PET-MAD corrected by r²SCAN+U predicts that Co₂Nb₄O₁₃ (space group C2/m, No. 12) (temperature: 1200) has a mean linear thermal expansion coefficient from 300 to 1200 K by molecular dynamics with a DFT-corrected potential of 4.6 ppm/°C, a difference between the largest and smallest axial thermal expansion coefficients over 300–1200 K from molecular dynamics with a DFT-corrected potential of 2.8 ppm/°C and an absolute value of the average linear CTE (300–1200 K) of 4.6 ppm/°C.
PET-OMat corrected by r²SCAN, by classical dynamics gives NdCuW2O8 (space group P-1) a mean linear thermal expansion coefficient from 300 to 1200 K by molecular dynamics with a DFT-corrected potential of 7.8 ppm/°C.
PET-MAD corrected by r²SCAN gives CuScW₂O₈ (space group P1̄, No. 2) (temperature: 1200) a mean linear thermal expansion coefficient from 300 to 1200 K by molecular dynamics with a DFT-corrected potential of 9.5 ppm/°C, a difference between the largest and smallest axial thermal expansion coefficients over 300–1200 K from molecular dynamics with a DFT-corrected potential of 15.2 ppm/°C and an absolute value of the average linear CTE (300–1200 K) of 9.5 ppm/°C.